First-principles data

When Si4 Ta1 W1 [P4/mmm, #123] is calculated with r2SCAN meta-GGA, the shear modulus is 186 GPa and the Young's modulus E is 432 GPa. We ran r2SCAN+rVV10 on N1 Zr1 [P6₃/mmc, #194] and found that its shear modulus is 159 GPa and its Young's modulus E is 398 GPa. Experiment gives N1 Zr1 (cubic rocksalt, Fm-3m) a shear modulus of 157 GPa. Experiment gives N1 Zr1 (cubic, Fm-3m) a Young's modulus of 500 GPa. We ran r2SCAN meta-GGA on In1 O1 [Pbca, #61] and found that its shear modulus is 23 GPa and its Young's modulus E is 57 GPa. We ran r2SCAN meta-GGA on S1 Si1 Y1 [P3m1, #156] and found that its shear modulus is 51 GPa and its Young's modulus E is 131 GPa.